crystal & space group & method & mass density [g/cm^3] & formation energy with respect to competing phases [meV/atom] & cohesive energy per atom [eV atom⁻¹] & Fermi-level density of states [per eV per atom] \\
\hline
cubic AlGaPd & F$\bar{4}$3m, No. 216 & r²SCAN & 6.56 & 75 & 4.05 & 0.35 \\